First-principles data

Within SevenNet-0 (machine-learned potential), an In dopant on an Al site (In_Al) (site 1 of 7) in monoclinic Al7AsGaN7 in Pm (1 in 14) is found to have an energy of substitution of 2.83 eV. W substituting for Ir in NbIr in P4/mmm (1 in 16) was studied in optB88-vdW (remark: doubtful: it includes the strain energy of another functional's geometry), where its energy of substitution equals 2.01 eV. Pb substituting for Mg in MgTi4InC2 in P-6m2 (1 in 4) was studied in r2SCAN, where its energy of substitution equals -1.42 eV. Ga substituting for Cr in AlB2-type CrB2 in P6/mmm (1 in 8) was studied in r2SCAN, where its energy of substitution equals 3.33 eV. Within HSE06+D3(BJ), Se substituting for O (site 2 of 3) in SO3 in P21/c (1 in 24) is found to have an energy of substitution of 3.24 eV. Within r2SCAN, a Cd dopant on a Na site (Cd_Na) in orthorhombic sodium silver phosphide Na2AgP in Cmcm (1 in 16) is found to have an energy of substitution of 1.38 eV. An Ag dopant on a Ru site (Ag_Ru) in tetragonal intermetallic Ru2Al3 in I4/mmm (1 in 10) was studied in rVV10 (remark: doubtful: it includes the strain energy of another functional's geometry), where its energy of substitution equals 1.59 eV. Al substituting for Zn (site 1 of 4) in MgZnSe2 in Cm (1 in 8) was studied in PBEsol (remark: doubtful), where its energy of substitution equals 0.86 eV. A Cl dopant on a Te site (Cl_Te) in tetragonal Ga2Se2Te in I41md (1 in 8) was studied in r2SCAN, where its energy of substitution equals 0.31 eV. A Ga dopant on an Au site (Ga_Au) in tetragonal intermetallic Hf5Co2Au in I4/mcm (1 in 4) was studied in r2SCAN, where its energy of substitution equals 0.28 eV. Within HSE06, a Pb dopant on a Si site (Pb_Si) (site 3 of 4) in tetragonal Ge8Si7Sn in P-4m2 (1 in 14) is found to have an energy of substitution of 0.90 eV. A Ge dopant on an Al site (Ge_Al) (site 1 of 2) in monoclinic yttrium indium aluminum nitride YInAl4N6 in Cm (1 in 12) was studied in PET-OMAD-S (machine-learned potential), where its energy of substitution equals 2.23 eV. A Ti dopant on a Zr site (Ti_Zr) (5-fold site) in triclinic zirconium nitride Zr4N3 in P-1 (1 in 16) was studied in WC (remark: doubtful: it includes the strain energy of another functional's geometry), where its energy of substitution equals 0.34 eV. A vanadium dopant on a Mn site in cubic intermetallic TaMn4Rh in F-43m (1 in 16) was studied in r2SCAN, where its energy of substitution equals -0.59 eV. Within MACE-MPA-0 (machine-learned potential), Pd substituting for Rh in MgScRhZn in F-43m (1 in 8) is found to have an energy of substitution of -0.24 eV. A Cu dopant on a Fe site (Cu_Fe) in tetragonal tungsten iron boride W2FeB2 in P4/mbm (1 in 6) was studied in optB88-vdW (remark: doubtful: it includes the strain energy of another functional's geometry), where its energy of substitution equals 1.15 eV. Within HSE06, a Ga dopant on an Al site (Ga_Al) in tetragonal intermetallic LaZnAl in P4/nmm (1 in 8) is found to have an energy of substitution of -0.21 eV. A Sn dopant on a Co site (Sn_Co) in C15 Co2Nb (1 in 16) was studied in r²SCAN-L (remark: doubtful: it includes the strain energy of another functional's geometry), where its energy of substitution equals 0.61 eV. Within SevenNet-0 (machine-learned potential), a Sb dopant on a S site (Sb_S) (next to 2 Sn and 1 Zr) in a sheet of S2SnTe2Zr (1 in 12) is found to have an energy of substitution of 1.01 eV. Ag substituting for Mg in Ca2MgZn3 in P63/mmc (1 in 6) was studied in r2SCAN, where its energy of substitution equals -0.30 eV. Zn substituting for Ag in NaAgIn2Te4 in I-4 (1 in 4) was studied in PET-OMAD-S (machine-learned potential), where its energy of substitution equals -0.27 eV. A Pt dopant on a Co site (Pt_Co) (next to 4 Mn and 8 Ni) in tetragonal intermetallic MnFeCo2Ni4 in P4/mmm (1 in 8) was studied in r2SCAN, where its energy of substitution equals -0.80 eV. A vanadium dopant on a Mn site in tetragonal chromium manganese arsenide CrMnAs in P4/nmm (1 in 8) was studied in r2SCAN (remark: doubtful: it includes the strain energy of another functional's geometry), where its energy of substitution equals -0.15 eV. An Ag dopant on a Ta site (Ag_Ta) in orthorhombic intermetallic TaPd2 in Immm (1 in 9) was studied in HSE06, where its energy of substitution equals 1.44 eV. Within r2SCAN, a S dopant on a Br site (S_Br) (site 1 of 2) in rhombohedral cesium yttrium indium bromide CsYIn2Br6 in R3 (1 in 18) is found to have an energy of substitution of 1.29 eV. Cl substituting for S (3-fold site) in Mo3S4 in R-3 (1 in 16) was studied in PBEsol, where its energy of substitution equals -0.42 eV. Within MACE-MPA-0 (machine-learned potential), a S dopant on a Te site (S_Te) (3-fold site) in orthorhombic barium scandium gold telluride BaScAuTe3 in Cmcm (1 in 18) is found to have an energy of substitution of -0.49 eV. A Cd dopant on an In site (Cd_In) in cubic intermetallic AgInSn in F-43m (1 in 8) was studied in MS-PBEl, where its energy of substitution equals 0.07 eV. A Ti dopant on a Sc site (Ti_Sc) in rhombohedral scandium bismuth selenide Sc2BiSe in R-3m (1 in 14) was studied in PBEsol, where its energy of substitution equals 1.29 eV. A S dopant on a P site (S_P) in orthorhombic As2B4PSb in Pmm2 (1 in 8) was studied in LDA (remark: doubtful: it includes the strain energy of another functional's geometry), where its energy of substitution equals 1.60 eV. Within r2SCAN, a Ti dopant on a Hf site (Ti_Hf) in cubic hafnium antimonide HfSb in P213 (1 in 16) is found to have an energy of substitution of 0.24 eV. Within r2SCAN, a Ti dopant on a Sc site (Ti_Sc) in monoclinic sodium hexafluoroscandate (1 in 4) is found to have an energy of substitution of 2.34 eV.